[r2SCAN] Li2MgH4 (space group No. 55): electronic permittivity by r2SCAN = 3.49
[r2SCAN] CdInAlTe4 (space group No. 82): electronic permittivity by r2SCAN = 7.90
[r2SCAN] SrCa(TeO3)2 (space group No. 11): electronic permittivity by r2SCAN = 3.60
[r2SCAN] LaSBr (space group No. 14): electronic permittivity by r2SCAN = 4.83
[r2SCAN] Li7BiO6 (space group R3): electronic permittivity by r2SCAN = 3.36
[r2SCAN] YAl2AsSe6 (space group No. 1): electronic permittivity by r2SCAN = 6.79
[r2SCAN] Pb5Bi2O4F8 (space group No. 2): electronic permittivity by r2SCAN = 3.94
[r2SCAN] LiBrCl2 (space group No. 12): electronic permittivity by r2SCAN = 4.09